DFT results

With scalar-relativistic r2SCAN, we obtain for an isolated pair of neutral Li and Pd atoms (lowest electronic state found, relative to the separate atoms) (remark: not checked against measurements) an interaction energy (0.8 Å apart) of 61.93 eV, an interaction energy (0.9 Å apart) of 37.56 eV, an interaction energy (1 Å apart) of 22.63 eV, an interaction energy (1.1 Å apart) of 13.54 eV, an interaction energy (1.2 Å apart) of 7.987 eV and an interaction energy (1.3 Å apart) of 4.548 eV.
With optB88-vdW//rev-vdW-DF2, we obtain for the reaction Ir(CH2CHCHCH2)(Cp)* → Ir(Cp)* + CH2CHCHCH2* on Ir(111) (remark: the same calculation in rev-vdW-DF2 missed its lab check; only an estimate, as no saddle converged) an activation barrier from the adsorbed reactant of 0.69 eV and an energy of the transition state relative to the gas-phase reactant of -0.38 eV.
Calculations on CH3OH* → CH2OH* + H* on Rh(111) precovered with 6.0 Cl/nm² (1.01 nm² surface supercell) with r2SCAN+rVV10//rev-vdW-DF2 (remark: the same calculation in rev-vdW-DF2 missed its lab check on clean surfaces' barriers; the slab's lower magnetic state isn't used) yield an activation barrier from the adsorbed reactant of 0.83 eV, a reverse activation barrier from the separately adsorbed products of 0.69 eV and an energy of the transition state less that on the clean surface, both relative to the gas of 0.06 eV.
With HSE06, we obtain for an adatom of Y on free-standing monolayer h-BN (remark: such sites, shapes and spins missed their lab check) a net spin moment (charge 0) of 1 μB, a distance from the Y atom to its nearest neighbour, B (charge 0) of 2.64 Å, a Bader charge of the Y atom (charge 0) of 0.36 e, a net spin moment (charge -1) of 2 μB, a distance from the Y atom to its nearest neighbour, N (charge -1) of 2.50 Å and a Bader charge of the Y atom (charge -1) of 0.11 e.
Calculations on an O atom (bonded to 2 In and 2 Zn; 3.44 Å from the defect) at interstitial H (charge +1; as a hydroxyl; nearest metals In at 2.5 Å, In at 2.7 Å, In at 2.7 Å, In at 2.7 Å and Zn at 2.7 Å) in non-crystalline In–Ga–Zn oxide with [In]:[Ga]:[Zn] = 2:2:1 with r2SCAN (remark: such values missed their lab check; a learned potential made the glass; includes a lasting rearrangement of the glass; the sign means little, as η is near 1) yield a quadrupole coupling C_Q of ¹⁷O of -1.93 MHz and a field-gradient asymmetry η of 0.90.
Calculations on Ru(EtCp)2 adsorbed on Al-terminated RuAl(100) with rev-vdW-DF2 (remark: this method missed its lab check) yield an adsorption energy (negative if bound) of -0.75 eV and a formation energy (against Ru(s), CH4(g) and H2(g)) of 13.37 eV.
With r2SCAN-D4//ωB97X-D3(BJ), we obtain for the dissociative attachment process e + SbHCl2 → Cl⁻ + SbHCl in the gas phase (remark: not checked against measurements) a thermochemical threshold energy at 0 K of -0.27 eV.
With r2SCAN+rVV10, we obtain for a homoepitaxial Ru adatom at the A step of Ru(0001) (square microfacet, Al in every third edge site) (remark: this method missed its lab check on metal adatoms; the slab's magnetism may be an artefact; the added element's arrangement is assumed) an adsorption energy at the step's foot, from the free atom (negative if bound) of -6.330 eV.